Simulation summary

Compound & Case & Theory & TS distance between the Cl and In atoms that become bonded [angstrom] & TS distance between the H and In atoms that become bonded [angstrom] & d(Cl–H) at the TS (bond cleaved) [angstrom] & Lower-bound estimate of the transition structure's imaginary frequency [cm-1] \\
\hline
clean InN(0001) with a 2×2 In-adatom reconstruction & reaction HCl(g) → Cl* + H* (dissociative adsorption; Cl goes to the In adatom and H to the In rest atom) at an adatom and the nearest rest atom (bare In and bare In), in-plane supercell area 1.30 nm² & r2SCAN+rVV10 & 2.86 & 2.41 & 1.43 & 148 \\